Calculated properties

With rev-vdW-DF2, we obtain for ordered W0.5Mo0.5Te2 (P-6m2) (-1.6% biaxial strain in the (0001) plane) (remark: doubtful) a strain energy per atom of 6.521 meV per atom.
With DFT (LDA), we obtain for spinel Ga2O4Zn (Fd-3m) (+2.4% uniaxial strain along [111]) a strain energy per atom of 5.261 meV per atom and a σ (uniaxial, tension positive) of 6.960 GPa.
With PET-OMAD-S+D3(BJ) (machine-learned potential), we obtain for ordered W0.5Mo0.5S2 (P-6m2) (+2.4% uniaxial strain along [11-20], other dimensions held) a strain energy per atom of 7.029 meV per atom and a σ (uniaxial, tension positive) of 5.673 GPa.
Calculations on CuPb3Zr5 (P6_3/mcm) (-0.5% biaxial strain in the (10-10) plane) with EAM (force field) yield a strain energy per atom of -1.097 meV per atom and an average in-plane stress (tensile positive) of 1.077 GPa.
With SevenNet-l3i5 (machine-learned potential), we obtain for Ag5NiSn2 (Pmm2) (+4.5% shear strain between [001] and [010]) a strain energy per atom of 1.704 meV per atom and a stress in shear of 0.678 GPa.
Calculations on Co5CuS8 (F-43m) (+1% biaxial strain in the (111) plane, other dimensions held) with PET-OMat-S (machine-learned potential) yield a strain energy per atom of 1.738 meV per atom and an average in-plane stress (tensile positive) of 1.986 GPa.
Calculations on CdMgO3Zn (P3m1) (+1.5% uniaxial strain along [1-100]) with PBE+D3(BJ) yield a strain energy per atom of 1.370 meV per atom and a σ (uniaxial, tension positive) of 2.604 GPa.
Calculations on Al3As3InN (Cm) (+1% biaxial strain in the (001) plane) with DFT-PBEsol yield a strain energy per atom of 1.337 meV per atom and an average in-plane stress (tensile positive) of 1.078 GPa.
Calculations on Bi2CoGeO6 (R3) (-2.25% biaxial strain in the (0001) plane, other dimensions held) with PET-OMat-S (machine-learned potential) yield a strain energy per atom of 13.30 meV per atom and an average in-plane stress (tensile positive) of -7.893 GPa.
Calculations on ScBi2GaO6 (R3) (-0.5% uniaxial strain along [0001]) with DFT-PBE yield a strain energy per atom of 0.145 meV per atom and a σ (uniaxial, tension positive) of -0.671 GPa.
Calculations on Zn2SnGeO6 (R3) (+1.5% biaxial strain in the (10-10) plane) with MACE-MPA-0+D3(BJ) (machine-learned potential) yield a strain energy per atom of 4.639 meV per atom and an average in-plane stress (tensile positive) of 4.605 GPa.
With Stillinger-Weber (force field), we obtain for wurtzite SZn (-3.6% biaxial strain in the (11-20) plane) a strain energy per atom of 20.32 meV per atom and an average in-plane stress (tensile positive) of -5.257 GPa.